DFT results

DFT-PBEsol gives Ti₂Cu₆B (Fm3̄m, no. 225) (on the lattice of Ti2Ir6B) a magnetic moment of 0.25 μB per atom.
hybrid DFT (HSE06) gives Tl₂SiS₃ (C2/m, no. 12) (on the lattice of Cs2SiS3) a ⟨d_NN⟩ of 2.423 Å and an average nearest-neighbor distance at the 7-coordinate Tl site of 3.593 Å.
hybrid DFT (HSE06) gives Ba₄PtPd (C2/m, no. 12) an average DOS within approximately ±0.2 eV of the Fermi level of 0.445 states/eV per atom.
CHGNet 0.3.0 (machine-learned potential) predicts that NaP₃O₈ (C2/m, no. 12) (-3% uniaxial strain along [001]) has a volume of 11.1 Å³/atom.
DFT (r2SCAN) predicts that ordered Ba₀.₅Sr₀.₅Se₀.₇₅Te₀.₂₅ (Pmmm, no. 47) (remark: doubtful) has an average electron effective mass of 0.40 m_0.
DFT (LDA) gives CoNi₂Ga (P4/mmm, no. 123) (remark: without LO-TO splitting) a maximum zone-center phonon frequency (no LO-TO splitting) of 296 cm-1.
hybrid DFT (HSE06) gives LaNiO3 (Pm-3m) a ΔH_f of -2.22 eV atom⁻¹.
DFT-PBEsol gives RuNi₃Cu₄ (P4̄m2, no. 115) a ΔH_f of 0.15 eV atom⁻¹.
SCAN predicts that BaAu₂HfSe₄ (I222, no. 23) (remark: doubtful: it includes the strain energy of another functional's geometry) has a ΔH_f of -1.13 eV atom⁻¹.
PBEsol+DMFT predicts that Y₃TiAl₂O₉ (P3̄m1, no. 164) (on the lattice of La3TiAl2O9) has a maximum PM-phase persistent d-shell moment of 0.899 μB and a max. instantaneous d moment of 1.369 μB.
rSCAN predicts that Pt₆GeSi₂ (Fmmm, no. 69) (+1.6% biaxial strain in the (001) plane, other dimensions held) has an average DOS within approximately ±0.2 eV of the Fermi level of 0.252 states/eV per atom.
Stillinger-Weber (force field) gives CdHg4Se3STe (C2221) (+2% biaxial strain in the (010) plane) a volume of 28.9 Å³/atom.
HSE12s predicts that IrF₄ (Fdd2, no. 43) (at 7.5 GPa) has a magnetic moment of 0.20 μB per atom.
optPBE-vdW gives PtCu₅ (C2/m, no. 12) a volume of 12.9 Å³/atom.
PBEsol+DMFT gives MoPt2 (Immm) (-2% biaxial strain in the (010) plane) a maximum PM-phase persistent d-shell moment of 0.078 μB, a max. instantaneous d moment of 1.777 μB and a quasiparticle mass enhancement factor m*/m_b of 1.076.
DFT (r2SCAN) gives Mg4Zn2Se5Te (P3m1) a ΔH_f of -1.16 eV atom⁻¹.
DFT (r2SCAN) gives ScCuOSe (R-3m) a volumetric mass density of 5.670 g/cm3, a ⟨d_NN⟩ of 2.257 Å, a lattice constant a of 3.716 Å, a c-axis lattice parameter of 29.89 Å and an average nearest-neighbor distance at the 4-coordinate Se site of 2.454 Å.
DFT-PBEsol predicts that SrCuSn2Ge (I4mm) (remark: without LO-TO splitting) has a maximum zone-center phonon frequency (no LO-TO splitting) of 222 cm-1.
DD-r2SCANH predicts that Rb₃NbCO₈ (Cm, no. 8) has a theoretical band gap E_g of 8.14 eV.
WC gives PtLi₈ (I4/mmm, no. 139) (remark: doubtful: it includes the strain energy of another functional's geometry) a ΔH_f of -0.16 eV atom⁻¹.
DFT (r2SCAN) predicts that CrGa₃ (I4/mmm, no. 139) (remark: not the ground state) has a ΔH_f of 0.01 eV atom⁻¹.
AK13 predicts that ordered Sn₀.₅Si₁.₅O₃ (R3̄, no. 148) has a theoretical band gap E_g of 1.93 eV.
DFT-PBEsol gives Fe₄Ni₂CdGa (P4̄m2, no. 115) a volume of 12.1 Å³/atom.
PET-MAD-S 1.6 (machine-learned potential) predicts that ordered In₀.₂Ga₀.₂Al₀.₆Sb (R3m, no. 160) (R3m order with 21% unlike pairs) has a volume of 30.5 Å³/atom.